First-principles data

| formula | symmetry | theory | result |
|---|---|---|---|
| V3K2O8 fresnoite | - | r²SCAN+U | potassium electric field gradient (Vzz) -1.83 ×10²¹ V/m²; EFG asymmetry parameter η at the K site 0.38; magnitude of CQ(K) 2.67 MHz; highest K NQR frequency 1.37 MHz |
| Pt4Rh5V4 | I4/m, No. 87 | r2SCAN | vanadium electric field gradient (Vzz) 0.81 ×10²¹ V/m²; EFG asymmetry parameter η at the V site 0.59; magnitude of CQ(V) 1.02 MHz; highest V NQR frequency 0.210 MHz |
| FeAgS2 | I-42d, No. 122 | r2SCAN | silver electric field gradient (Vzz) 3.90 ×10²¹ V/m²; EFG asymmetry parameter η at the Ag site 0.00; iron electric field gradient (Vzz) -0.37 ×10²¹ V/m²; EFG asymmetry parameter η at the Fe site 0.00; sulfur electric field gradient (Vzz) -1.13 ×10²¹ V/m²; EFG asymmetry parameter η at the S site 0.84 |
| Au2CuPt3 | P-3m1, No. 164 | r2SCAN | copper electric field gradient (Vzz) -2.53 ×10²¹ V/m²; EFG asymmetry parameter η at the Cu site 0.00; magnitude of CQ(Cu) 13.5 MHz; highest Cu NQR frequency 6.73 MHz |
| BeHgSe2 | I-42d, No. 122 | r2SCAN | beryllium electric field gradient (Vzz) -0.058 ×10²¹ V/m²; EFG asymmetry parameter η at the Be site 0.00; magnitude of CQ(Be) 0.074 MHz; highest Be NQR frequency 0.037 MHz; selenium electric field gradient (Vzz) -6.08 ×10²¹ V/m²; EFG asymmetry parameter η at the Se site 0.02 |
| RhTi7 | Immm, No. 71 | r2SCAN | rhodium electric field gradient (Vzz) -5.94 ×10²¹ V/m²; EFG asymmetry parameter η at the Rh site 0.38 |
| InScMnBr6 | P312, No. 149 | r²SCAN+U+rVV10 | bromine electric field gradient (Vzz) -13.3 ×10²¹ V/m²; EFG asymmetry parameter η at the Br site 0.17; magnitude of CQ(Br) 99.1 MHz; highest Br NQR frequency 49.8 MHz |
| GaPbCsSe3 | Cmcm, No. 63 | r²SCAN+rVV10 | gallium electric field gradient (Vzz) -8.56 ×10²¹ V/m²; EFG asymmetry parameter η at the Ga site 0.34; magnitude of CQ(Ga) 35.4 MHz; highest Ga NQR frequency 18.0 MHz |
| Ti2CuBa2F14 | C2/c, No. 15 | r²SCAN+U | barium electric field gradient (Vzz) -6.35 ×10²¹ V/m²; EFG asymmetry parameter η at the Ba site 0.60; magnitude of CQ(Ba) 36.2 MHz; highest Ba NQR frequency 19.2 MHz; copper electric field gradient (Vzz) 16.7 ×10²¹ V/m²; EFG asymmetry parameter η at the Cu site 0.79 |
| Zr3Be2B4 | C2/m | r2SCAN | beryllium electric field gradient (Vzz) 0.20 ×10²¹ V/m²; EFG asymmetry parameter η at the Be site 0.56; magnitude of CQ(Be) 0.262 MHz; highest Be NQR frequency 0.138 MHz |
| K2Cr2O7 | C2/c | r2SCAN | potassium electric field gradient (Vzz) -0.60 ×10²¹ V/m²; EFG asymmetry parameter η at the K site 0.17; magnitude of CQ(K) 0.869 MHz; highest K NQR frequency 0.437 MHz; chromium electric field gradient (Vzz) 3.30 ×10²¹ V/m²; EFG asymmetry parameter η at the Cr site 0.28 |
| FeTi3B7 | Cmcm, No. 63 | r2SCAN | iron electric field gradient (Vzz) -1.75 ×10²¹ V/m²; EFG asymmetry parameter η at the Fe site 0.71 |
| SnAg5Pd6 | P2/m, No. 10 | r2SCAN | tin electric field gradient (Vzz) -5.41 ×10²¹ V/m²; EFG asymmetry parameter η at the Sn site 0.36 |
| GaMgF6 | Fm-3m, No. 225 | r2SCAN | magnesium electric field gradient (Vzz) 0.00 ×10²¹ V/m²; gallium electric field gradient (Vzz) 0.00 ×10²¹ V/m²; fluorine electric field gradient (Vzz) 6.89 ×10²¹ V/m²; EFG asymmetry parameter η at the F site 0.00 |
| Y2Cu3ZnGe4 | P-4m2 | r2SCAN | yttrium electric field gradient (Vzz) 3.91 ×10²¹ V/m²; EFG asymmetry parameter η at the Y site 0.14; zinc electric field gradient (Vzz) -1.95 ×10²¹ V/m²; EFG asymmetry parameter η at the Zn site 0.00; magnitude of CQ(Zn) 5.74 MHz; highest Zn NQR frequency 1.72 MHz |
| ZnIrMg6 | I4/mmm, No. 139 | r2SCAN | zinc electric field gradient (Vzz) 3.08 ×10²¹ V/m²; EFG asymmetry parameter η at the Zn site 0.00; magnitude of CQ(Zn) 9.09 MHz; highest Zn NQR frequency 2.73 MHz |
| Ba2AgAu3Sn4 | P-4m2 | r2SCAN | barium electric field gradient (Vzz) 3.63 ×10²¹ V/m²; EFG asymmetry parameter η at the Ba site 0.07; magnitude of CQ(Ba) 20.7 MHz; highest Ba NQR frequency 10.4 MHz; silver electric field gradient (Vzz) -2.25 ×10²¹ V/m²; EFG asymmetry parameter η at the Ag site 0.00 |
| Bi2LaO4Se | P4/mmm, No. 123 | r2SCAN | lanthanum electric field gradient (Vzz) -13.9 ×10²¹ V/m²; EFG asymmetry parameter η at the La site 0.00; magnitude of CQ(La) 69.1 MHz; highest La NQR frequency 14.8 MHz; bismuth electric field gradient (Vzz) -18.8 ×10²¹ V/m²; EFG asymmetry parameter η at the Bi site 0.00 |
| GaPSeS3 | P1, No. 1 | r2SCAN | gallium electric field gradient (Vzz) 2.47 ×10²¹ V/m²; EFG asymmetry parameter η at the Ga site 0.40; magnitude of CQ(Ga) 10.2 MHz; highest Ga NQR frequency 5.24 MHz; phosphorus electric field gradient (Vzz) 0.32 ×10²¹ V/m²; EFG asymmetry parameter η at the P site 0.91 |
| Ni2Ca2Sr | C2/c, No. 15 | r2SCAN | strontium electric field gradient (Vzz) -6.44 ×10²¹ V/m²; EFG asymmetry parameter η at the Sr site 0.76; magnitude of CQ(Sr) 47.5 MHz; highest Sr NQR frequency 7.53 MHz; calcium electric field gradient (Vzz) 2.47 ×10²¹ V/m²; EFG asymmetry parameter η at the Ca site 0.85 |
| RhYGe3 | I4mm, No. 107 | r2SCAN | yttrium electric field gradient (Vzz) 0.63 ×10²¹ V/m²; EFG asymmetry parameter η at the Y site 0.00; rhodium electric field gradient (Vzz) -3.73 ×10²¹ V/m²; EFG asymmetry parameter η at the Rh site 0.00 |
| ZnRh5Ta4 | P4/mmm, No. 123 | r2SCAN | zinc electric field gradient (Vzz) 0.04 ×10²¹ V/m²; EFG asymmetry parameter η at the Zn site 0.00; magnitude of CQ(Zn) 0.125 MHz; highest Zn NQR frequency 0.038 MHz |
| ZnAu2Zr3 | P4/mmm, No. 123 | r2SCAN | zinc electric field gradient (Vzz) 1.12 ×10²¹ V/m²; EFG asymmetry parameter η at the Zn site 0.00; magnitude of CQ(Zn) 3.32 MHz; highest Zn NQR frequency 0.995 MHz |
| Au4Pd3Ca2 | Fmmm, No. 69 | r2SCAN | calcium electric field gradient (Vzz) 1.38 ×10²¹ V/m²; EFG asymmetry parameter η at the Ca site 0.42; magnitude of CQ(Ca) 1.37 MHz; highest Ca NQR frequency 0.287 MHz |